DFT results

Crystal  Symmetry  Case  Functional  Result
TiNbMo₅  Fmm2  (100) facet, 7.9 Å film  r2SCAN+SOC  density of states within about 0.2 eV of the Fermi level 1.022 states/eV per atom
BaCoGe  P4/nmm  (100) facet, 14.0 Å film  DFT (PBEsol)  density of states within about 0.2 eV of the Fermi level 0.861 states/eV per atom; spin polarisation near the Fermi level 0.31 %; largest spin moment on one atom 0.017 μB
Fe₂Co₃  R3̄m  (0001) facet, 8.1 Å film  DFT (PBEsol)  density of states within about 0.2 eV of the Fermi level 0.897 states/eV per atom; spin polarisation near the Fermi level -70.67 %; largest spin moment on one atom 2.647 μB; magnetocrystalline anisotropy (positive for an easy axis) 0.084 meV/atom; orbital moment of the most magnetic element 0.052 μB
TaRhP  Pnma  (001) surface, 10.7 Å film  r2SCAN+D3(BJ)-ATM  density of states within about 0.2 eV of the Fermi level 0.748 states/eV per atom